Formula & Symmetry & Theory & Highest polar LO phonon frequency [cm-1] \\
\hline
strontium imide (SrNH) & Pnma & r2SCAN meta-GGA & 3307 \\
barium pyroborate (Ba2B2O5) & P21/c & r2SCAN meta-GGA & 1471 \\
beta-tin(II) tetraborate & - & r2SCAN meta-GGA & 1335 \\
Y3Sb5O12 & I-43m & r2SCAN meta-GGA & 702 \\
barium thorium bromide (BaThBr6) & Pmma & r2SCAN and r2SCAN+rVV10 & 182 \\
LaAgTa2O7 & I-4m2 & r2SCAN meta-GGA & 898 \\
NaSr3SbO6 & R-3c & r2SCAN meta-GGA & 644 \\
BaLa2MnS5 & I4/mcm & r2SCAN and HSE06 & 402 \\